Task: estimate the PBE result for InGaBi2 [P4/mmm] (+3% biaxial strain in the (001) plane).
Answer: relative change in the (001) interplanar spacing -3.056 %